## sodium palladium platinum sulfide Na2Pd2PtS4 (Immm)
r2SCAN+rVV10 results
atomic volume: 18.2 Å^3/atom

## Pt2CuAl intermetallic (P4/mmm)
r2SCAN results
density ρ: 14.51 g/cm³
E_hull (compound itself excluded from the hull): 11 meV per atom
E_coh per atom: 5.46 eV/atom
density of states at the Fermi level: 0.18 per eV per atom